Computed values

r2SCAN meta-GGA run on an O vacancy with added H near the interface of amorphous Al2O3 on amorphous SiO2, 0.6 Å into the amorphous Al2O3 from interface 1 (remark: one site in one model; a metastable level in HSE06; includes a wider rearrangement of the stack; the same calculation in HSE06 missed its lab check) finished: (0/-1) charge transition level above the VBM of amorphous Al2O3 = 2.96 eV